Computed values

transition-state theory on r2SCAN+rVV10 predicts that the reaction Si-C + CH3OH → Si-OCH3 + H-C of one molecule with one Si-C bond in hydrogen-free a-SiOC containing 9 at.% carbon (Si$_{42}$C$_{10}$O$_{64}$ cell) (for a representative 1.92 Å bond between the Si under attack (bound to 2 O, 2 C) and the leaving-group C (bound to 4 Si, at 100°, 110° and 113° to the bond)) (remark: not checked against measurements; the glass is a bond-switching model; no tunnelling or back reaction) has a common logarithm of the preexponential factor A in s⁻¹ (T = 900 °C, zero-point contribution included) of 11.5.

transition-state theory on r2SCAN+rVV10 gives the reaction Mg-O + H2 → Mg-H + H-O of one molecule with one Mg-O bond in MgSiO$_{3}$ glass (one typical site with d(Mg–O) = 2.03 Å, CN(attacked Mg) = 5 O, CN(leaving O) = 1 Si + 2 Mg, angles at O = 121° and 124° to this bond) (remark: not checked against measurements; a learned potential made the glass; other bonds change too; no tunnelling or back reaction) a common logarithm of the preexponential factor A in s⁻¹ (T = 25 °C, zero-point contribution included) of 12.4, a common logarithm of the preexponential factor A in s⁻¹ (T = 400 °C, zero-point contribution included) of 12.5 and a common logarithm of the preexponential factor A in s⁻¹ (T = 900 °C, zero-point contribution included) of 12.4.